At the r2SCAN+rVV10 level, orthorhombic TcTlO4Cl2 (Fmm2) shows a magnetic moment per atom of 0.0 μB per atom.
According to PBE, tetragonal GaRe (P4/nmm) has a magnetic moment per atom of 0.0 μB per atom.
At the r2SCAN+rVV10 level, Tl3BO3 (P63/m) shows a magnetic moment per atom of 0.0 μB per atom.
According to r2SCAN+rVV10, rhombohedral Y2GeCl2 (R-3m) has a magnetic moment per atom of 0.0 μB per atom.
At the r2SCAN+rVV10 level, tetragonal ZrPrGe (I4/mmm) (remark: 4f moments left out) shows a magnetic moment per atom of 0.5 μB per atom.
At the PBE level, cubic AuBa (Pm-3m) shows a magnetic moment per atom of 0.0 μB per atom.
At the r2SCAN level, tetragonal Ru3FeSi4 (P4/mmm) (remark: the magnetic order is undecided) shows a magnetic moment per atom of 0.1 μB per atom.
At the r2SCAN level, orthorhombic NpO3F (Immm) shows a magnetic moment per atom of 0.0 μB per atom.